Crystal; Space group; Case; Functional; Remark; Result; lab value
CuO; P42/mmc; -; r²SCAN+U; -; E_form -0.80 eV per atom; CuO (C2/c): formation enthalpy -37.1 kcal/mol, or -0.804 eV/atom (298 K)
tetragonal dimanganese boride; -; -; r2SCAN; -; relative increase in magnetic moments upon 1% volume expansion 1.71 %; -
Mn3Si; I4/mmm; -; r²SCAN+rVV10; -; "largest atom-resolved magnetic moment 3.29 Bohr magnetons; magnetic polarization J 0.26 T; magnitude of the spin polarization at the Fermi level 77 %; magnetic energy difference ΔE = E_other − EFM (lowest-energy other order) -152.8 meV per magnetic atom"; Mn3Si (DO3, Fm-3m): ordered moment 1.72 μB (for Mn, B site)
Co3 Mn3 Si2; Pn-3m; -; r2SCAN; -; bulk elastic modulus 197 GPa; -
Mn2 O1 Ti4; Fd-3m; double counting: fixed, bands: pbesol, kelvin: 600; PBEsol+DMFT at 600 K with a fixed double counting, paramagnetic; -; "paramagnetic DMFT band gap 0.0 eV; ratio of the DMFT effective mass to the band mass 1.34; DMFT electronic specific heat coefficient per formula unit 15.1 mJ/(mol K²); long-time local moment from DMFT 0.47 Bohr magnetons; equal-time local moment from DMFT 2.18 Bohr magnetons"; -
Y2Ge3N4; I-4m2; -; r2SCAN; -; "volumetric mass density 5.94 g/cm3; energy relative to competing phases 189 meV atom⁻¹; cohesive energy per atom 5.08 eV per atom; D(EF) 0.13 per eV per atom"; -
Al2 Fe1 Ta1; P-3m1; -; r2SCAN; -; E_form -0.15 eV per atom; -
La3 O6 Ti1; P2_1/m; -; r²SCAN+U; -; "volumetric mass density 6.39 g/cm3; energy relative to competing phases 33 meV atom⁻¹"; -
calcite-type strontium carbonate; -; -; r²SCAN+U; -; volumetric mass density 3.40 g/cm3; SrCO3 (orthorhombic, Pnma): density 3.785 g/cm³
SnNbO3F; Pna21; (101) surface; r2SCAN; -; surface energy γ 0.62 J m⁻²; -
Ag1 Bi1 Ca1; Pnma; -; r²SCAN+rVV10; -; E_form -0.64 eV per atom; -
Ga1 Nb1 O5 Sb1; Pbam; -; r²SCAN+rVV10; -; net magnetization 0.00 μB per atom; -
Fe2 La5 N7 Nb2 Si2; I4/mmm; -; r2SCAN; -; "largest atom-resolved magnetic moment 2.53 Bohr magnetons; magnetic polarization J 0.00 T; magnitude of the spin polarization at the Fermi level 0.00 %; magnetic energy difference ΔE = E_other − EFM (lowest-energy other order) -112 meV per magnetic atom"; -
Hf1 La1 Mn1 O5; P2_1/c; -; r²SCAN+U; -; "largest atom-resolved magnetic moment 3.31 Bohr magnetons; magnetic polarization J 0.00 T; magnetic energy difference ΔE = E_other − EFM (lowest-energy other order) -10.9 meV per magnetic atom"; -
Ba3 N4 Zn3; Pmmm; -; r2SCAN; -; E_form -0.49 eV per atom; -
Ga1 Mn2 W1; Fm-3m; (110) face; r2SCAN; -; vacuum work function 4.62 eV; -
Ca2 Cl2 Fe2 O5 Sr1; I4/mmm; -; HSE06; -; calculated smallest direct band-gap energy Eg,dir 3.71 eV; -
Cu1 P2 Pd1 V1; P2_1/m; -; r²SCAN+rVV10; -; "volumetric mass density 7.00 g/cm3; energy relative to competing phases 34 meV atom⁻¹; cohesive energy per atom 4.66 eV per atom; D(EF) 0.53 per eV per atom"; -
Pt3CTe; Pc; -; r²SCAN+rVV10; -; mean atomic volume 17.9 Å³/atom; -
Be1 O8 Se2 Zn1; P-4; (112) face; r2SCAN; -; surface energy γ 0.48 J m⁻²; -
Ni1 Si2 Tc1; P4/nmm; -; r2SCAN; -; mean atomic volume 12.0 Å³/atom; -
O4 Sn1 Sr3; R3m; -; r2SCAN; -; "volumetric mass density 5.36 g/cm3; energy relative to competing phases 54 meV atom⁻¹; cohesive energy per atom 5.09 eV per atom"; -
Fe1 O3 V1; R-3; transition: Curie; HSE06 fit to orders, Monte Carlo; -; Curie temperature from HSE06 energy mapping 484 K; "Fe1 O3 V1 (phase not stated): Curie temperature 445 K (approximate; small spontaneous net moment vanishes, vibrating coil magnetometer)"
c-boron arsenide; -; (331) face; r2SCAN; may be polar; surface energy γ 1.90 J m⁻²; -
In2 Mo1 O6; P2_12_12_1; -; r2SCAN; -; E_form -1.91 eV per atom; -
MgFeCu2; P-1; -; r2SCAN; -; mean atomic volume 13.6 Å³/atom; -
Mg1 Nb2 O4; P-31m; -; r2SCAN; -; E_form -2.73 eV per atom; -
N2 Ti1 V1; P6_3/mmc; -; r2SCAN; -; "largest atom-resolved magnetic moment 0.84 Bohr magnetons; magnetic polarization J 0.00 T; magnitude of the spin polarization at the Fermi level 0.00 %; magnetic energy difference ΔE = E_other − EFM (lowest-energy other order) -32 meV per magnetic atom"; -
B12 Fe5 N12 Se5; P-1; -; r2SCAN; -; net magnetization 0.00 μB per atom; -
As1 S2; P2_1; -; r²SCAN+rVV10; -; bulk elastic modulus 18 GPa; -
Ge1 Mn1 N3 Zr1; P-1; -; r2SCAN; -; "largest atom-resolved magnetic moment 3.28 Bohr magnetons; magnetic polarization J 0.00 T; magnitude of the spin polarization at the Fermi level 0.00 %; magnetic energy difference ΔE = E_other − EFM (lowest-energy other order) -152 meV per magnetic atom"; -
CoTcO3; R-3; (01-15) surface; r2SCAN; -; surface energy γ 1.33 J m⁻²; -